Calculated properties

SiGe<sub>7</sub> (Pmm2), +0.75% shear strain between [100] and [010] | GFN1-xTB (tight binding) | strain energy 0.115 meV per atom | shear stress 0.208 GPa
LaPb<sub>2</sub>TaO<sub>6</sub> (C2/m), +1.5% biaxial strain in the (001) plane | MACE-MPA-0 (machine-learned potential) | strain energy 2.803 meV per atom | mean biaxial stress (tension positive) 1.831 GPa
Hf<sub>2</sub>Zr<sub>3</sub>N<sub>5</sub> (R-3m), -3% biaxial strain in the (0001) plane | PET-MAD-S 1.6 (machine-learned potential) | strain energy 24.59 meV per atom | mean biaxial stress (tension positive) -11.19 GPa
Al2GeSiO7 (Cm), -1.5% biaxial strain in the (001) plane | rigid-ion Morse (force field) | strain energy 5.350 meV per atom | mean biaxial stress (tension positive) -5.689 GPa
W<sub>2</sub>S<sub>3</sub>Se (P3m1), +2.4% biaxial strain in the (0001) plane, other dimensions held | PBE+D3(BJ) | strain energy 17.55 meV per atom | mean biaxial stress (tension positive) 6.306 GPa
InGa2P3 (Imm2), +2% biaxial strain in the (001) plane, other dimensions held | GFN1-xTB (tight binding) | strain energy 8.847 meV per atom | mean biaxial stress (tension positive) 2.896 GPa
Sc<sub>2</sub>Au<sub>2</sub>O<sub>3</sub>Se<sub>3</sub> (C2), +1% uniaxial strain along [100] | GGA-PBEsol | strain energy 0.737 meV per atom | stress along the uniaxial loading direction (positive for tension) 1.345 GPa
iron(II) bromide, 2D sheet, +2% biaxial strain in its plane | MACE-MPA-0 (machine-learned potential) | strain energy 4.184 meV per atom | mean in-plane stress (σ<sub>xx</sub> + σ<sub>yy</sub>)/2 (negative in compression) 0.778 N/m